## HfZrTa2Se8 (Cm)
r2SCAN-L results
average DOS within approximately ±0.4 eV of the Fermi level: 0.410 states/eV per atom

## V3Mo3Si2 (R32)
r2SCAN+D3(BJ) results
average DOS within approximately ±0.4 eV of the Fermi level: 0.454 states/eV per atom

## CaMoO3 (Pnma)
OFR2 results
average DOS within approximately ±0.4 eV of the Fermi level: 0.516 states/eV per atom

## Pt₂Ni₄Al₅Ga (Imm2), middle one of the dopant pairs
WC results
average DOS within approximately ±0.4 eV of the Fermi level: 0.407 states/eV per atom

## Mg₇In (C2/m), neutral antisite In on the Mg sublattice (next to 12 Mg), 32 atoms per supercell
r2SCAN+SOC results
average DOS within approximately ±0.4 eV of the Fermi level: 0.388 states/eV per atom

## rock-salt NbC (Fm-3m)
rev-vdW-DF2 results
average DOS within approximately ±0.4 eV of the Fermi level: 0.359 states/eV per atom

## Nb₂V₃Rh (P6₃/mmc), Mo at the vanadium position, x_Mo = 5.56%
PBEsol results
average DOS within approximately ±0.4 eV of the Fermi level: 1.060 states/eV per atom

## Mg₄Bi₃ (I4̄3d), neutral Bi self-interstitial, 28 atoms per supercell
r2SCAN+SOC results
average DOS within approximately ±0.4 eV of the Fermi level: 0.274 states/eV per atom

## CaPt4Al6 (P-6m2), neutral Pt-on-Ca antisite, 66-atom cell
BEEF-vdW results
average DOS within approximately ±0.4 eV of the Fermi level: 0.383 states/eV per atom

## Sc₂IrPt (Cmmm), neutral H interstitial, 32 atoms per supercell
r2SCAN+SOC results
average DOS within approximately ±0.4 eV of the Fermi level: 0.458 states/eV per atom

## FePt₂Zn (P4/mmm), Au at the Fe position, 1 out of 8
r²SCAN results
average DOS within approximately ±0.4 eV of the Fermi level: 0.431 states/eV per atom
spin polarization ratio near the Fermi energy: -46.25 %
cell spin magnetic moment: 26.63 μB
largest atomic spin magnetic moment: 3.429 μB

## Au₅Ag (Cmmm), Mg at the Ag position, 1 out of 6
PBEsol results
average DOS within approximately ±0.4 eV of the Fermi level: 0.269 states/eV per atom

## TaNbNi2Al4 (Cm)
LDA results
average DOS within approximately ±0.4 eV of the Fermi level: 0.748 states/eV per atom

## U₂Pt₂In (P4/mbm), Cd at the In position, x_Cd = 25%
HSE06 results
remark: not the ground state
average DOS within approximately ±0.4 eV of the Fermi level: 0.555 states/eV per atom
spin polarization ratio near the Fermi energy: 6.53 %
cell spin magnetic moment: 18.62 μB
largest atomic spin magnetic moment: 2.000 μB

## Co₂Pt (Pnma), neutral antisite Co on the Pt sublattice, 24 atoms per supercell
r²SCAN results
average DOS within approximately ±0.4 eV of the Fermi level: 0.838 states/eV per atom
spin polarization ratio near the Fermi energy: -70.46 %
cell spin magnetic moment: 35.6 μB
largest atomic spin magnetic moment: 2.119 μB

## ZrAuGaSn (Pmmm), neutral antisite Au on the Zr sublattice, 32 atoms per supercell
r²SCAN results
average DOS within approximately ±0.4 eV of the Fermi level: 0.409 states/eV per atom

## Ti₄CuSi₄ (C2/m)
HSEsol results
average DOS within approximately ±0.4 eV of the Fermi level: 0.338 states/eV per atom

## In2AlAs3 (P-3m1), neutral O interstitial, 24-atom cell
LDA results
average DOS within approximately ±0.4 eV of the Fermi level: 0.381 states/eV per atom

## AgIn₅ (I4/mcm), Sn at the In position (9-fold site), 1 out of 20
GAM results
average DOS within approximately ±0.4 eV of the Fermi level: 0.419 states/eV per atom

## La3Pd2Si2N3 (I4/mmm)
N12 results
average DOS within approximately ±0.4 eV of the Fermi level: 0.372 states/eV per atom

## SrNi₂Al₉ (P6/mmm), neutral Ni vacancy, 24 atoms per supercell
PBEsol results
average DOS within approximately ±0.4 eV of the Fermi level: 0.340 states/eV per atom

## Nb5Se2 (I4/mmm), Ta substituting for Nb (8-fold site), 1 in 25
rVV10 results
average DOS within approximately ±0.4 eV of the Fermi level: 0.768 states/eV per atom

## BaMg₆Sn₂ (P4/mmm), neutral Sn vacancy, 36 atoms per supercell
r²SCAN results
average DOS within approximately ±0.4 eV of the Fermi level: 0.327 states/eV per atom

## Pt₂Ag (P3)
HSE06 results
average DOS within approximately ±0.4 eV of the Fermi level: 0.559 states/eV per atom

## Ca₅Mg (P6̄m2), neutral antisite Mg on the Ca sublattice (site 2 of 3), 24 atoms per supercell
PBEsol results
average DOS within approximately ±0.4 eV of the Fermi level: 1.161 states/eV per atom

## La₃Pd₄Ge₄ (C2/m), Si at the Ge position (5-fold site), 1 out of 12
HSE06 results
average DOS within approximately ±0.4 eV of the Fermi level: 0.492 states/eV per atom

## MoOI3Cl (Cm)
rev-vdW-DF2 results
average DOS within approximately ±0.4 eV of the Fermi level: 0.535 states/eV per atom

## Nb3Si2 (P4/mbm)
r²SCAN results
average DOS within approximately ±0.4 eV of the Fermi level: 0.539 states/eV per atom
G_Hill: 117.5 GPa
Hill-averaged Young's modulus: 295.7 GPa
C11: 349.1 GPa
C12: 158.9 GPa
C13: 128.8 GPa

## MgHf₃Pd₄ (P4/mmm)
r²SCAN results
average DOS within approximately ±0.4 eV of the Fermi level: 0.743 states/eV per atom

## Cu₄CdSn₃Bi₄ (P4̄3m)
PBEsol results
average DOS within approximately ±0.4 eV of the Fermi level: 0.399 states/eV per atom

## Sc₃AsTe₃ (P2₁/m), neutral As vacancy, 28 atoms per supercell
PBEsol results
average DOS within approximately ±0.4 eV of the Fermi level: 0.336 states/eV per atom

## NbVFe₂ (P4/mmm), Ta at the vanadium position, 1 out of 8
PBEsol results
remark: doubtful: it relaxed to a cell whose proportions differ from the given one's by over 8%
average DOS within approximately ±0.4 eV of the Fermi level: 0.951 states/eV per atom
spin polarization ratio near the Fermi energy: -4.93 %
cell spin magnetic moment: 3.465 μB
largest atomic spin magnetic moment: 0.266 μB